Computed values

Formula & Case & Theory & Remark & Result \\
\hline
isolated slab with 6 metal-atom layers built from bulk ferroelectric Pca21 HfO2 in the (100) orientation & polar axis c, with 1 × (O replaced by 2 F) on each face per 25 Å² cell & r²SCAN+rVV10 & the same calculation in HSE06 missed its lab check; the k-mesh can miss a band edge & mean bulk-based ionization potential (IP) of the top and bottom surfaces 8.30 eV \\
a free-standing (100) film of 6 cation layers cut from monoclinic (P21/c) Hf0.5Zr0.5O2 & Hf and Zr in alternate planes, with 2 HF taken up on each face per 27 Å² cell & r²SCAN+rVV10 & not checked against measurements; sensitive to the arrangement of H; the k-mesh can miss a band edge & average ionization potential of the two surfaces 7.95 eV; depth of the conduction band minimum below the vacuum level, averaged over both faces 3.52 eV; calculated E_gap (counting any surface states) 4.4 eV \\